formula, symmetry, case, functional, remark, result
amorphous In-Ga-Zn oxide (In:Ga:Zn = 3:1:1), -, "O atom (neighbours Ga at 1.86 Å (which has 4 O), In at 2.12 Å (5 O), In at 2.37 Å (6 O); 2.2 Å from the defect) at an O vacancy (charge +2; the missing O was bonded to 2 In and 1 Ga; nearest metals Ga at 1.9 Å, In at 2.2 Å, In at 2.2 Å, In at 3.4 Å and In at 3.8 Å), 1 eV broadening, energy scale calibrated to ZnO's measured peak", r2SCAN with half a core hole, such values missed their lab check; a learned potential made the glass; includes a lasting rearrangement of the glass, "E_onset (O K-edge, σ = 0.25 Mb) 531.16 eV; center of mass of the O K-edge XAS spectrum between 528 and 548 eV 538.38 eV; X-ray absorption peak energy Ep (O K edge, 1st of 4 peaks) 533.8 eV; O K-edge absorption peak energy (2nd of 4 peaks) 536.3 eV; energy of the 3rd of 4 peaks in the O K-edge XAS spectrum 543.5 eV; O K-edge XANES peak energy (peak 4 of 4) 546.0 eV"
ZrRuP, "Pnma, No. 62", "after r2SCAN structural relaxation, unit cell with b < a < c", r2SCAN + Boltzmann transport with a constant mean free path, not checked against measurements, "orbital magnetoresistance with the field perpendicular to the current (three-axis average, field × mean free path = 100 T nm) 0.77 %; orbital magnetoresistance with the field perpendicular to the current (three-axis average, field × mean free path = 1000 T nm) 30 %; longitudinal orbital MR (three-axis average, field × mean free path = 100 T nm) 0.52 %; longitudinal orbital MR (three-axis average, field × mean free path = 1000 T nm) 18 %"
fault with slip vector ½ × 1/6[11-2] on (111) in a random fcc Au0.917Ni0.083 alloy, -, segregation-free, PBEsol on r2SCAN geometries, not checked against measurements, generalized stacking fault energy 104 mJ/m²
H-terminated Ge(100)-(2×1) (one H per dimer atom), -, "band of the skeletal bend at N bonded to two C and Hf (mixed with the skeletal bend at Hf bonded to Ge and three N; N-C stretch of CH3 bonded to N; the highest in wavenumber of 3 such; one mode per cell) at the reacting site after the step Ge-H* + Hf(NEtMe)4 → Ge-Hf(NEtMe)3* + HNEtMe, 1.3 nm² surface cell", r2SCAN+rVV10, the product may have lower forms, assigned motion's contribution to the vibrational band 16 %
F on O's site in a stack of orthorhombic Hf0.5Zr0.5O2 between W(001) electrodes with 6.0 more O per nm², -, "d = 2.4 Å from the electrode's outermost plane, interface 1, 1 W + 2 Zr coordination, 7.5×10¹³ cm^-2", LAK, one site in one model; far spins add noise; not checked against measurements, "formation energy with EF at the electrode Fermi level, relative to F2 and O2 molecules -0.32 eV"
SiH2I2* → SiH2I* + I* on the Si-terminated NbSi2(10-12) surface, -, -, harmonic transition-state theory on RPBE//rev-vdW-DF2, an adsorbate has partly split; it probably has a faster way to split, log10 of the rate constant of the forward reaction in s⁻¹ at 200 °C 11.8; log10 of the rate constant of the forward reaction in s⁻¹ at 300 °C 11.9; log10 of the rate constant of the forward reaction in s⁻¹ at 400 °C 12.0
reaction AlH(iPr-amd)* → AlH* + iPr-amd* on Al-terminated θ-CuAl2(001), -, "iPr-amd: N,N'-diisopropylacetamidinate", optB88-vdW//rev-vdW-DF2, the same calculation in rev-vdW-DF2 missed its lab check; the saddle has no imaginary mode on a rigid slab, transition-state energy relative to the adsorbed reactant 1.18 eV
"amorphous mixed oxide of indium, gallium and zinc in the atomic proportions 1:1:2", -, "O atom (neighbours Ga at 1.87 Å (which has 4 O), Zn at 1.96 Å (4 O), Zn at 1.99 Å (4 O), Zn at 2.12 Å (4 O); 3.94 Å from the defect) at an O vacancy (charge +2; the missing O was bonded to 2 In and 2 Zn; nearest metals In at 2.0 Å, Zn at 2.4 Å, In at 2.5 Å, Zn at 3.2 Å and Zn at 3.3 Å), broadening = 1 eV, energy calibrated to expt. ZnO peak", LAK with a full core hole on r2SCAN geometries, not checked against measurements; a learned potential made the glass; includes a lasting rearrangement of the glass, oxygen K-edge photoabsorption cross section at peak 1 of 2 1.09 Mb; O K-edge XAS intensity at the top of peak 2 of 2 (as a cross section) 0.35 Mb
amorphous InGaZnO4 of low density (5.24 g/cm³), -, "O atom (bonded to 3 In; to 4 In without the defect; 3.60 Å from the defect) at an O vacancy holding one H (charge -1; as H on metal; the missing O was bonded to 2 In and 1 Zn; nearest metals In at 1.6 Å, In at 1.8 Å, Zn at 2.2 Å, Zn at 2.6 Å and In at 3.4 Å)", DFT-r2SCAN, "such values missed their lab check; a learned potential made the glass; metals trap two of the electrons, and in HSE06 such forms are almost never as stable as charge +1", ¹⁷O QCC (C_Q) 4.84 MHz; ηQ 0.44
gaseous BaCl2, -, name: barium dichloride, B2GP-PLYP-D3(BJ)//ωB97X-D3(BJ), not checked against measurements, ionisation energy (vertical) 9.83 eV; AIE 8.88 eV; vertical first electron affinity 0.85 eV; electron affinity E(optimized neutral) − E(optimized anion) 0.96 eV; anion vertical electron detachment energy (VEDE) 1.00 eV
"SiHCH3* ⟶ SiCH3* + H* at the Si-terminated (011) facet of RhSi (MnP structure type, lattice constants b < a < c)", -, -, rev-vdW-DF2, this method missed its lab check, transition-state energy relative to the adsorbed reactant 0.35 eV
clean Ru(0001) surface, -, "reaction HfCl4 → HfCl3* + Cl* at a full inhibitor layer of trimethoxy(propyl)silane (bound by Si(nPr)(OMe)3 → SiC6H15O3* + ½ H2; 1.9 per nm²), surface cell area 1.57 nm²", rev-vdW-DF2//r2SCAN+rVV10, "not checked against measurements; the inhibitors move aside, over an unknown barrier", ΔE_rxn (separated reactants → adsorbed products) -1.65 eV
GeFBr → GeBr + F (gas phase), -, -, r2SCAN-D4//ωB97X-D3(BJ), not checked against measurements, BDE(0 K) 5.38 eV
isolated neutral Mo–W atom pair, -, "lowest electronic state found, positive when W carries the partial positive charge", scalar-relativistic r2SCAN, -, dipole moment with the atoms 1.4 Å apart -1.18 D; dipole moment with the atoms 1.5 Å apart -1.67 D; dipole moment with the atoms 1.6 Å apart -2.07 D; dipole moment with the atoms 1.8 Å apart -2.00 D; dipole moment with the atoms 2 Å apart -1.16 D
shorted metal-ferroelectric-metal structure of Pca2_1 Hf0.5Zr0.5O2(001) with Ti-terminated TiN(111) as top and bottom electrodes, -, "8 cation planes thick, ordered alloy, at -1% biaxial strain, rock-salt TiN strained to fit the film, abrupt single-domain model, polarization counted from cubic fluorite, planes counted from the interface that the polarization points away from", r2SCAN+rVV10, not checked against measurements, average cation Bader charge in cation layer 1 2.22 e; average cation Bader charge in cation layer 2 2.66 e; average cation Bader charge in cation layer 3 2.67 e; average cation Bader charge in cation layer 4 2.67 e; average cation Bader charge in cation layer 5 2.67 e; average cation Bader charge in cation layer 6 2.67 e
dissociative electron attachment to gas-phase BH(NH3) yielding H⁻ and B(NH3), -, -, B2GP-PLYP-D3(BJ)//ωB97X-D3(BJ), not checked against measurements; a ground state's spin is unsure, reaction threshold energy from thermochemistry at 0 K 3.04 eV
Cu2TiAl, Fm-3m, -, RPBE, not checked against measurements, electron-phonon coupling constant λ 0.273; λtr 0.314; ω_log 16.0 meV
monoclinic HfO2, P21/c, "S on O's site, on the O site with 3 Hf neighbours at a mean 2.08 Å, net spin 0 μB at charge +2 and 1 μB at charge +1", HISS, it has rearranged away from the named sites; a lower electronic state was found; one charge is never the lowest (negative U); such values missed their lab check, "ΔE_rel at q = +2, initial geometry q = +1 2.72 eV; Huang–Rhys factor S for relaxation in charge state +2 from the geometry of charge state +1 49; effective vibrational quantum ħΩ at charge +2 along the generalized coordinate Q between charge states +2 and +1 54 meV; ΔE_rel at q = +1, initial geometry q = +2 2.41 eV; Huang–Rhys factor S for relaxation in charge state +1 from the geometry of charge state +2 81; effective vibrational quantum ħΩ at charge +1 along the generalized coordinate Q between charge states +2 and +1 27 meV"
gaseous VI2, -, name: vanadium diiodide, ωB97M-V//ωB97X-D3(BJ), not checked against measurements; spin-contaminated, ionisation energy (vertical) 9.14 eV
gaseous HfCp(NEt2)3, -, -, PBE0-D3(BJ), -, "electric dipole moment 0.31 D; highest occupied molecular orbital (HOMO) energy -5.51 eV; theoretical E_gap (HOMO-LUMO) 5.26 eV; zero-point vibrational correction 1313.6 kJ mol⁻¹; standard absolute molar entropy, 298 K 743 J/(mol K); strongest IR band position (harmonic) 3119 cm^-1"
amorphous oxide of In and Ga in the atomic ratio 3:1, -, "Ga atom (bonded to 5 O; to 4 O without the defect; 3.44 Å from the defect) at an O vacancy (charge +2; the missing O was bonded to 2 In and 2 Ga; nearest metals In at 2.2 Å, Ga at 2.4 Å, In at 2.5 Å, Ga at 2.6 Å and Ga at 3.4 Å)", HSE06 on r2SCAN geometries, "such values missed their lab check; a learned potential made the glass; includes a lasting rearrangement of the glass; the sign means little, as η is near 1", ⁷¹Ga quadrupolar coupling constant C_Q -12.6 MHz
Ti at the Σ11 (113)[1-10] symmetric tilt grain boundary in fcc Ir, -, "on Ir sites, solute coverage 8.16 atoms/nm²", PBEsol + Landauer transport, the same calculation in r2SCAN missed its lab check on pure metals' clean boundaries; the solute hardly binds there; the solute's site lies off the boundary plane; may not be converged, RA_doped − RA_clean 0.884 fΩ m²; RA 1.16 fΩ m²; mean electron reflection probability 70.4 %; Landauer–Büttiker conductance per unit area 0.6059 ×10¹⁵ S/m²
beta-Si3N4, -, "antimony at the nitrogen position, N site with Si coordination number 3 and average bond distance 1.74 Å, supercell moment 0 μB for charge 0, 1 μB for charge -1", DFT-r2SCAN, "it has rearranged away from the named sites; one charge is never the lowest (negative U); the carrier changes its orbital on the way; from an extrapolated curve; such barriers missed their lab check, and real ones can be far lower", "classical electron trapping barrier from configuration-coordinate potential energy curves, defect charge 0 before capture 0.09 eV; Eb,p (classical, CC diagram, q = -1 before capture) 1.67 eV"
"nitrogen incorporated in place of oxygen in an amorphous oxide of In, Ga and Zn in the atomic ratio 2:1:1", -, "charge state 0, bonded neighbors of N: Ga (1.85 Å), Ga (1.90 Å), In (2.12 Å)", DFT-r2SCAN, a learned potential made the glass, atoms-in-molecules (AIM) charge on that nitrogen atom -1.20 e
the reaction CH3C* → CH2C* + H* on Si-terminated CoSi2(111), -, -, harmonic transition-state theory on optB88-vdW//rev-vdW-DF2, the same calculation in rev-vdW-DF2 missed its lab check on barriers, "log10 of the rate constant of the forward reaction in s⁻¹ at 200 °C 4.1; log10 of the rate constant of the forward reaction in s⁻¹ at 300 °C 5.5; log10 of the rate constant of the forward reaction in s⁻¹ at 400 °C 6.6; log10 of the reverse rate coefficient in s⁻¹ per surface site at 300 °C, for unit coverages of the reacting species 5.2"
cyclo[CCCHCHCH](ads) on Mo(111), -, -, RPBE//rev-vdW-DF2, the same calculation in rev-vdW-DF2 missed its lab check, "E_f (vs. CH4(g), H2(g)) 5.67 eV"
clean Cu(111) surface, -, "reaction [C8H20NSi]* + Hf(NMe2)4 → NMe2* + [C8H20NSi]Hf(NMe2)3* (Hf(NMe2)4 = tetrakis(dimethylamido)hafnium) at a full inhibitor layer of butyl(dimethylamino)dimethylsilane (bound by SiMe2(nBu)(NMe2) → SiC8H20N* + ½ H2; 1.3 per nm²), surface cell area 1.48 nm²", r2SCAN+rVV10, "not checked against measurements; from a constrained structure, not a true saddle", transition-state energy relative to the separated reactants 1.24 eV; surface reaction barrier starting from the adsorbed state 2.13 eV
Si, -, "boron–gallium complex (B(Si)–Ga(Si)), charge -1, spin 1/2, about C3v symmetry, nucleus: Si with 4 Si at 2.36 to 2.37 Å, 5.77 Å from the atom with the most spin, mean of 3 alike", PBEsol on HSE06 geometries, probably depends on the cell's size; the isotropic part lacks core polarization, A_iso(²⁹Si) -2.50 MHz; anisotropic HF interaction constant b for ²⁹Si (defined by A∥ = a + 2b) -1.22 MHz
ZrN, "Fm-3m, No. 225", "C(i) diffusion, at rest C takes a site of N and pushes that atom out, under 1 bar each of CH4 and H2, as if the solution stayed dilute and no compound formed", r2SCAN + harmonic transition-state theory, not checked against measurements, log₁₀[Φ/(atoms m⁻¹ s⁻¹)] at 100 °C -68.5; log₁₀[Φ/(atoms m⁻¹ s⁻¹)] at 400 °C -25.5; log₁₀[Φ/(atoms m⁻¹ s⁻¹)] at 800 °C -5.4
amorphous oxide of In and Zn in the atomic ratio 5:1, -, "O atom (bonded to 4 In; 3.80 Å from the defect) at an O vacancy holding one H (charge +1; as H on metal; the missing O was bonded to 4 In; nearest metals In at 2.2 Å, In at 2.3 Å, In at 2.5 Å, In at 2.7 Å and Zn at 2.9 Å)", LAK on r2SCAN geometries, such values missed their lab check; a learned potential made the glass, ¹⁷O QCC (C_Q) -2.06 MHz
parallel bilayer of boron phosphide on WS2 in AbA Bc stacking, -, "site order bottom to top, uppercase = anion, coherently strained layers", r2SCAN+rVV10, not checked against measurements, interlayer spacing d (between the facing atomic planes) 3.384 Å; ΔV (top vacuum − bottom vacuum) 142.0 mV; frequency of the shearing vibration between rigid layers 27.9 cm^-1; rigid-layer breathing mode frequency 55.0 cm^-1; sheet density of electrons donated by the lower layer to the upper layer -6.45 ×10¹² cm⁻²
gas-phase dissociation BH2(OtBu)⁺ → BH(OtBu) + H⁺, -, -, ωB97M-V//ωB97X-D3(BJ), not checked against measurements, 0 K dissociation energy 8.15 eV